First-principles data

Within DFT (PBE), ordered Ge0.5Sn0.25Si0.25O2 in Immm, No. 71 (remark: doubtful: it includes the strain energy of another functional's geometry) is found to have an enthalpy of mixing ΔH_mix from the Cmmm end members GeSiO4 and GeSnO4 of 32.76 meV/atom.